ωB97M(2)//PBE0-D3(BJ) gives the gas-phase reaction CoCp2 → CoCp + Cp (remark: not checked against measurements; far from the other functionals; a ground state's spin is unsure) a bond-breaking enthalpy at 298 K of 456.6 kJ/mol.
harmonic transition-state theory on optB88-vdW//rev-vdW-DF2 gives bond scission in adsorbed SiBr2Cl yielding SiBr2* + Cl* on the Si/Ti-terminated (131) plane of the C54 polymorph of TiSi2 (Miller indices for a < b < c) (remark: the same calculation in rev-vdW-DF2 missed its lab check on barriers; a reactant or product has no intact minimum; further bonds break past the saddle) a log10 kf(200 °C) in s⁻¹ of 11.7, a log10 kf(300 °C) in s⁻¹ of 11.9 and a log10 kf(400 °C) in s⁻¹ of 12.0.
HSE06 on r2SCAN geometries predicts that an O atom (bonded to 1 In, 1 Ga and 1 Zn at 1.83 to 2.12 Å) in amorphous InGaZnO4 of low density (5.53 g/cm³) (defect-free, quenched sample 8) (remark: such values missed their lab check; a learned potential made the glass) has a C_Q(¹⁷O) of 5.91 MHz.
transition-state theory on rev-vdW-DF2//r2SCAN+rVV10 predicts that RuO4 adsorbed on a full inhibitor layer of 1,2,4-triazole (bound by triazole + OH* → C2H2N3* + H2O; 3.4 per nm²) on a-SiO2 with an OH site density of 4.1 sites/nm² (1.45 nm² cell) (remark: not checked against measurements; one patch of a glass that a learned potential made; the slab has a lower form; with estimated vibrations) has an Arrhenius activation energy Ea,des for desorption of the intact molecule, T = 250 °C of 0.26 eV, a common logarithm of k_des in s⁻¹ for the molecularly adsorbed species leaving intact at 150 °C of 12.3 and a common logarithm of k_des in s⁻¹ for the molecularly adsorbed species leaving intact at 250 °C of 12.9.
LDA gives vacancy-compensated Mg-doped Pca2₁ Hf0.5Zr0.5O2, Mg on 3.12% of cation sites and vacancies on 1.56% of O sites ((001) film at +2% biaxial strain, one quasi-random Zr16Hf15MgO63 cell) (remark: not checked against measurements) a lattice constant a of 5.292 Å, a b lattice parameter of 5.096 Å and a lattice constant c of 4.962 Å.
rev-vdW-DF2 predicts that the elementary step NHNH* + * → NHN* + H* on Mo(110) has a N-H bond length in the transition state (breaking bond) of 1.43 Å, a modulus of the imaginary harmonic frequency of the transition structure on a rigid slab of 1324 cm-1, a net Bader charge on the adsorbate in the activated complex of -1.19 e and a ΔE_ZPE‡ for the forward reaction of -0.20 eV.
transition-state theory on ωB97M-V//r2SCAN+rVV10 with a CCSD(T) cluster correction gives the etch step (*Si)2SiF2 + H2O(g) → (*Si)SiF2(OH) + *SiH (H2O breaking the Si-Si back bond; once the site has reacted with 1 HF) on Si(111) covered by 1 ML H (one per top Si atom) (1.15 nm² cell) (remark: r2SCAN+rVV10 missed its lab check on barriers) a log10 of the rate in s⁻¹ at which a free site reacts over the barrier with the gas at 1 Torr, 25 °C of -17.5, a log10 of the rate in s⁻¹ at which a free site reacts over the barrier with the gas at 1 Torr, 250 °C of -9.0, a log10 of the rate in s⁻¹ at which a free site reacts over the barrier with the gas at 1 Torr, 600 °C of -4.4, a log10 of the first-order rate constant in s⁻¹ for reaction of the adsorbed reactant at 25 °C of -11.2 and a log10 of the first-order rate constant in s⁻¹ for reaction of the adsorbed reactant at 250 °C of -1.8.
HSE06 ΔSCF on r2SCAN+rVV10 geometries predicts that a C atom (bonded to 3 H and C) of intact adsorbed Si(nPr)(OMe)3 on hydroxylated monoclinic HfO2(-111), with 2.3 terminal OH and 2.3 bridging OH per nm² (coverage 0.76 per nm²) (remark: its lab check passed, but had no case like this) has an EB(C 1s) (adsorbate-free surface E_vac = 0, calibrated to one experimental line) of 289.83 eV.
PBEsol gives Se diffusion along the Σ5 (310)[001] symmetric tilt grain boundary in fcc Ag (remark: the same calculation in r2SCAN missed its lab check) a relative energy of substitutional Se, referenced to the most stable Se state there of 0.00 eV, an energy of the Se_Ag–V_Ag pair relative to the most stable Se state there of 0.49 eV and an energy of the Se interstitial/interstitialcy relative to the lowest-energy Se configuration there of 0.29 eV.
r2SCAN+rVV10 on r2SCAN geometries predicts that an extra Al atom in amorphous La2Si2O7 (charge +1, Fermi level at mid-gap, mean over cells' lowest sites) (remark: not checked against measurements; a learned potential made the glass) has a solution energy relative to bulk Al of -0.89 eV and a solution energy referenced to the isolated Al atom of -4.63 eV.
PBE0-D3(BJ)//ωB97X-D3(BJ) predicts that the gas-phase ion-pair formation e⁻ + MoHCl3 → MoHCl2⁺ + Cl⁻ + e⁻ (remark: not checked against measurements) has a thermodynamic energy threshold E_thr at 0 K of 9.14 eV.
B2GP-PLYP-D3(BJ)//ωB97X-D3(BJ) predicts that the gas-phase dissociative ionization e⁻ + SiF3(OiPr) → SiF3⁺ + OiPr + 2 e⁻ (remark: not checked against measurements) has a thermodynamic energy threshold E_thr at 0 K of 14.58 eV.
B2GP-PLYP-D3(BJ)//ωB97X-D3(BJ) predicts that the inelastic electron–SnCl3(NiPr2) collision yielding the anion Cl⁻ and a SnCl2(NiPr2)⁺ cation made of loosely bound fragments in the gas phase (remark: not checked against measurements) has a thermodynamic energy threshold E_thr at 0 K of 5.35 eV.
r2SCAN-D4//ωB97X-D3(BJ) gives the capture of a free electron by vapor-phase TaCl5(OH2) with dissociation to TaCl5⁻ + H2O (remark: not checked against measurements) a thermodynamic energy threshold E_thr at 0 K of -1.63 eV.
a collision-limit estimate on ωB97M(2)//PBE0-D3(BJ) predicts that the gas-phase reaction BF3(NHMe2) → BF3 + HNMe2 (remark: not checked against measurements) has a log10 k∞ (s⁻¹), upper bound, 200 °C of 5.5, a log10 k∞ (s⁻¹), upper bound, 300 °C of 7.8 and a log10 k∞ (s⁻¹), upper bound, 400 °C of 9.3.
LDA predicts that In-substituted m-phase ZrO2 (P21/c) with an In cation fraction of 6.25% and a compensating O-vacancy fraction of 1.56% (clamped to the polar phase's (001) plane at +2% biaxial strain, in its own lowest orientation, one quasi-random Zr30In2O63 cell) (remark: not checked against measurements) has a shortest axis of the pseudocubic unit cell of 5.114 Å, an intermediate axis length of the pseudocubic unit cell of 5.125 Å and a longest edge of the pseudocubic cell of 5.316 Å.
r2SCAN+rVV10 gives a surface Al atom (bonded to 6 Ru and 4 Al, and to Pt of the adsorbate; 0.2 Å below the adsorbate-free surface's top heavy atom; one of 2 alike) beside intact adsorbed Pt(MeCp)Me3 on clean (110)-oriented RuAl surface (coverage 1.00 per nm²) (remark: partly dissociated, with a bond stretched by over 18%; at best metastable, as a reacted form is lower) a length of the shortest aluminum–ruthenium bond of 2.44 Å, a maximum Al–Ru bond length of 2.71 Å, a smallest bond length d(Al–Al) of 2.84 Å, a maximum Al–Al bond length of 2.99 Å and an Al–Pt(ads) bond length of 2.36 Å.
ωB97M-V/SMD//B3LYP-D4 with 12 explicit outer waters gives the conversion of [Zr(OH)4(H2O)2] to [Zr(CHO2)(OH)3(H2O)2] in water with uptake of CH2O2 and release of H2O (ligand, in any protonation state: formate) (remark: not checked against measurements, and ωB97M-V/SMD's mean absolute error on binding constants is 1.8 log units) a log10(Keq) at T = 25 °C of 4.9 and a standard Gibbs free energy change for the reaction at 25 °C of -28.0 kJ/mol.
HSE06+rVV10 on r2SCAN+rVV10 geometries predicts that lone Al atom on a substrate-free pristine 1T-HfSe2 single layer (remark: the same calculation in r2SCAN+rVV10 missed its lab check) has a binding energy at the global-minimum site with respect to the free atom, positive if bound of 2.33 eV.
HSE06 gives a Hf atom (bonded to 8 O at 2.03 to 2.75 Å; 3.7 Å into the amorphous HfO2 from the interface) in a stack of a-HfO2 on a-InGaZn4O7 (remark: one small model of the interface) an IAO partial charge on Hf in the ground state of 1.58 e.
rev-vdW-DF2 predicts that the reaction Zn(C2H5)2F* + WF5* → W(C2H5)F5* + Zn(C2H5)F* on W(110) (remark: a reactant or product has no intact minimum; further bonds break past the saddle) has a Zn-C bond length in the transition state (breaking bond) of 2.46 Å, a forming C-W bond distance at the TS of 2.62 Å, a modulus of the imaginary harmonic frequency of the transition structure on a rigid slab of 341 cm-1, a net Bader charge on the adsorbate in the activated complex of -2.08 e and a ΔE_ZPE‡ for the forward reaction of -0.01 eV.
r2SCAN+rVV10 predicts that the reaction Si-O + H2O → Si-OH + H-O of one molecule with one Si-O bond in hydrogen-free silicon oxycarbide glass with 9 atomic percent carbon (simulated as Si42C10O64) (at one 1.67 Å bond picked for a low transition state, with the attacked Si bonded to 4 O, and the leaving O to 2 Si at an angle of 133° to the bond) (remark: the glass is a bond-switching model) has a computed band gap Eg at Γ of the pristine host (no molecule present) of 5.06 eV, a computed Γ-point electronic gap of the cell in the initial state (molecule in place, not yet reacted) of 4.70 eV, a computed gamma-point energy gap of the simulation cell at the TS geometry of 5.08 eV and a computed Γ-point band gap of the product supercell of 5.12 eV.
r2SCAN+rVV10 on rescaled PBEsol geometries predicts that the B step (close-packed, with a triangular microfacet) on the N-ended (111) surface of titanium mononitride (Fm-3m) (unreconstructed, one layer high, from the vicinal (331) surface with terraces 6.0 Å wide, lowest-energy edge termination in PBEsol at midway chemical potentials, whose least coordinated atom is N with 3 neighbours, with 0.67 fewer N atoms per period than the crystal and its terraces would have) (remark: this method missed its lab check; the unreconstructed terrace may be unstable against steps) has a step formation energy per period at chemical potentials midway between the elemental limits of -47 meV, a step energy per unit length at chemical potentials midway between the pure-element limits of -15.6 meV/Å, a step energy per repeat unit under Ti-rich conditions (Δμ_Ti = 0 relative to elemental Ti) of -1411 meV and a step energy per repeat unit under N-rich conditions (Δμ_N = 0 relative to elemental N) of 1317 meV.
DD-RSH-CAM predicts that Cr_{Ti} in tetragonal barium titanium oxide (P4mm) (remark: the perfect host is probably unstable at 0 K) has a nearest-neighbour distance dNN of Cr (neighbour: O), charge +2 of 1.61 Å, a distance of the Cr atom from the lattice site, charge +2 of 0.21 Å, a nearest-neighbour distance dNN of Cr (neighbour: O), charge +1 of 1.70 Å, a distance of the Cr atom from the lattice site, charge +1 of 0.19 Å, a nearest-neighbour distance dNN of Cr (neighbour: O), charge 0 of 1.72 Å and a distance of the Cr atom from the lattice site, charge 0 of 0.02 Å.
ωB97M-V//ωB97X-D3(BJ) predicts that the GaCl + H2O⁺ product channel in the gas-phase dissociation of GaCl(OH2)⁺ (remark: not checked against measurements) has an E_diss at 0 K of 4.11 eV.
HSE06 gives a vacancy of Ti in anatase TiO2 (I41/amd) (charge -3, spin 1/2, about C2v symmetry, nucleus: Ti with 6 O at 1.80 to 2.16 Å, 1.98 Å from the atom with the most spin, mean of 2 alike) (remark: this charge is never the stable one) a spin-up minus spin-down p occupation in the atom's PAW sphere of -0.003 electrons and a d-orbital spin population in the atom's PAW sphere of -0.026 electrons.
rev-vdW-DF2 gives the elementary step H* + Ta(CH3CH(CH2)CH3)I4* → CH3CH(CH3)CH3* + TaI4* on Al3Ta(110) (Al termination) a Ta-C bond length in the transition state (breaking bond) of 2.44 Å, a forming C-H bond distance at the TS of 1.50 Å, a modulus of the imaginary harmonic frequency of the transition structure on a rigid slab of 752 cm-1, a net Bader charge on the adsorbate in the activated complex of -1.59 e and a ΔE_ZPE‡ for the forward reaction of 0.04 eV.
ωB97M(2)//PBE0-D3(BJ) predicts that the gas-phase reaction Ta(NtBu)(NEt2)3 → Ta(NtBu)H(NEt2)2 + EtN=CHMe (remark: not checked against measurements) has an enthalpy of activation, ΔH‡, at T = 298 K for one step of 167.3 kJ/mol.
r2SCAN predicts that a free-standing 1.26 nm diameter [100] nanowire of WSi2 (I4/mmm) (30 atoms per repeat, as W10Si20, 300 K, current along the wire) (remark: not checked against measurements; another spin state competes) has a ballistic conductance G with a rigid -0.2 eV shift of the Fermi level of 7.19 G₀, a ballistic conductance G with a rigid -0.1 eV shift of the Fermi level of 6.85 G₀, a ballistic conductance G with a rigid +0.1 eV shift of the Fermi level of 6.72 G₀ and a ballistic conductance G with a rigid +0.2 eV shift of the Fermi level of 7.37 G₀.
B3LYP-D4/C-PCM with no outer waters gives [SbF3(OH)2]2- (solvent: water) (distorted square pyramidal, singlet) a highest vibrational wavenumber in the harmonic approximation of 3775 cm-1.
LDA on rescaled PBEsol geometries gives the nickel disilicide(113) surface (fluorite structure, unreconstructed, terrace ending in a whole Si-Ni-Si layer, vicinal to (111), second lowest-energy edge termination in PBEsol at midway chemical potentials, whose least coordinated atom is Si with 5 neighbours, with 1 more Si atom per period than the crystal and its terraces would have) (remark: not checked against measurements) a specific surface energy (chemical potentials midway between the pure elements' limits) of 1.8 J m⁻².
CCSD(T)//ωB97X-D3(BJ) predicts that the gas-phase dissociation BCl2(NMe3) → BCl(NMe3) + Cl (remark: not checked against measurements) has a 0 K bond dissociation energy of 4.27 eV.